Calculated properties

We ran LDA+SOC on InGa3TeSeS2 (space group P3m1) (remark: doubtful: it includes the strain energy of another functional's geometry) and found that its mixing energy relative to In4TeSeS2 and Ga4TeSeS2 in the P3m1 structure is 4.733 meV per atom.